Simulation summary

With r2SCAN meta-GGA, we obtain for a tantalum atom occupying a zirconium lattice site (14-fold site) in hexagonal Zr5Ga4 [P63/mcm] (site fraction 1/20) an a-axis length of 8.359 Å, a cell parameter along the c axis of 5.717 Å, an average distance from the dopant site to its 14 nearest neighbors of 3.096 Å and a relative change in volume per atom of -1.002 %.
Calculations on a lead atom occupying a tantalum lattice site (next to 4 Mo and 4 W) in orthorhombic Ta4W3Mo [Pmmm] (site fraction 1/16) with OFR2 (remark: doubtful: it includes the strain energy of another functional's geometry) yield a ΔE_sub of 2.50 eV.
Calculations on monoclinic Ga4TeSe2S [Pm] with DFT-LDA yield a directionally averaged hole effective mass (harmonic mean) of 0.223 mₑ.
Calculations on a bismuth atom occupying a silicon lattice site (9-fold site) in hexagonal LaPd6Si4 [P-6m2] (site fraction 1/12) with r2SCAN+SOC yield a mean density of states in a window of roughly ±0.4 eV centred on E_F of 0.431 states/eV per atom.
With SOGGA, we obtain for Nb substituting for Zr (site 3 of 3) in Zr5Ti3N8 [P4/mmm] (5% Nb) a mean density of states in a window of roughly ±0.4 eV centred on E_F of 0.390 states/eV per atom.
With PET-MAD-S 1.6 (machine-learned potential), we obtain for neutral interstitial germanium in tetragonal Sr2IrPt3Ge4 [P-4m2] (supercell size: 30 atoms, reference: pure elements) an E_f of 2.40 eV.
With HSE06 hybrid DFT, we obtain for monoclinic Na5SbO5 [C2/m] a ρ_calc of 3.658 g/cm^3, an average nearest-neighbor distance ⟨d_NN⟩ of 2.122 Å, an a-axis length of 10.80 Å, a b-axis length of 4.381 Å, a cell parameter along the c axis of 6.408 Å and a conventional unit cell angle β of 108.6 degrees.
With HSEsol, we obtain for a neutral nickel vacancy defect in rhombohedral AgCuNiSn [R-3m] (supercell of 32 atoms) a mean density of states in a window of roughly ±0.4 eV centred on E_F of 0.306 states/eV per atom.
Calculations on Pb substituting for Hf (13-fold site) in Hf3Te2 [I4/mmm] (1 in 15) with OFR2 (remark: doubtful: it includes the strain energy of another functional's geometry) yield a ΔE_sub of 1.74 eV.
Calculations on an isolated sheet of rhombohedral HfZrSnS6 [R3] (3 layers thick) with HSE12 yield an ionization potential (IP) of 7.51 eV.
With AM05, we obtain for neutral aluminum on the germanium site in tetragonal Sr2Au4Al3Ge [P-4m2] (supercell of 40 atoms) a mean density of states in a window of roughly ±0.4 eV centred on E_F of 0.421 states/eV per atom.
Calculations on a (100) thin film of ZrTiAg (film thickness ~9 Å) with PBEsol+DMFT yield a largest lasting magnetic moment of any d shell in the paramagnetic regime of 0.823 μ_B, a maximum short-time (τ = 0) d-shell moment of 1.840 μ_B and a mass enhancement factor of 1.306.
Calculations on the (100) face of orthorhombic Ru2Ni3Al5 [Cmmm] (6.1 Å thick film) with HISS yield a calculated bandgap energy of 0.00 eV.
With DFT (PBEsol), we obtain for orthorhombic Y2ZrCo2 [Immm] an elastic Debye temperature θ_D of 289.3 K.
Calculations on the (110) face of tetragonal MnAgAl2 [P4/mmm] (3.9 Å thick film) with PBEsol+DMFT yield a calculated bandgap energy of 0.00 eV.
Calculations on the (100) surface of RuRh3 [I4/mmm] (3.8 Å film) with r2SCAN meta-GGA yield a calculated bandgap energy of 0.00 eV.
Calculations on CsRbNbVN4 [F-43m] with BEEF-vdW yield a formation enthalpy of -0.79 eV/atom.
With TM, we obtain for L12 FePd3 [Pm-3m] (remark: doubtful) a ⟨v_F⟩ of 3.020 10⁵ m/s.
With r2SCAN meta-GGA, we obtain for a neutral germanium vacancy defect in orthorhombic La5Ge2Te [Fmmm] (supercell of 32 atoms) a mean density of states in a window of roughly ±0.4 eV centred on E_F of 1.083 states/eV per atom.
Calculations on monoclinic CdMg4ZnTe6 [Cm] with r2SCAN meta-GGA yield a ρ_calc of 4.349 g/cm^3, an average nearest-neighbor distance ⟨d_NN⟩ of 2.752 Å, an a-axis length of 23.62 Å, a b-axis length of 4.532 Å, a cell parameter along the c axis of 7.423 Å and a conventional unit cell angle β of 90.03 degrees.
With GAM, we obtain for β-RbCrCl3 [C2/m] (remark: not the ground state; doubtful: it includes the strain energy of another functional's geometry) a formation enthalpy of -1.46 eV/atom.
Calculations on tetragonal Mo4Rh2AlNi [P4/mmm] with HSE06 hybrid DFT (remark: doubtful: it includes the strain energy of another functional's geometry) yield a mixing energy relative to Mo2RhAl and Mo2RhNi in the P4/mmm structure of -23.87 meV/atom.
Calculations on a neutral B interstitial in U2PtC2 [I4/mmm] (25-atom cell) with DFT (PBEsol) yield a mean density of states in a window of roughly ±0.4 eV centred on E_F of 1.723 states/eV per atom, a spin polarization near E_F of 50.76 %, a total magnetic moment per cell of 11.64 μ_B and a largest local spin magnetic moment μ_spin of 1.032 μ_B.
Calculations on tetragonal ZnCuO2 [P4/mmm] with r2SCAN meta-GGA yield a mean density of states in a window of roughly ±0.4 eV centred on E_F of 0.361 states/eV per atom.